DFT results

near-interface regular oxygen atom, a-HfO2 on a-InGa3Zn2O8, 0.1 Å into the amorphous HfO2 from interface 2, total charge +1, reaction: O-H → H on another O, sought towards the channel's middle; r2SCAN (remark: one path at one site in one model; only H's modes are counted; not checked against measurements); zero-point energy contribution to the forward reaction barrier for hydrogen (¹H): -0.135 eV; ΔE_ZPE‡ (forward, D): -0.095 eV; zero-point shift of the backward barrier, protium: -0.141 eV; zero-point energy correction to the reverse barrier for deuterium: -0.100 eV; zero-point energy contribution to ΔE of reaction, with hydrogen: 0.007 eV; ZPE correction to ΔE_rxn with D in place of H: 0.005 eV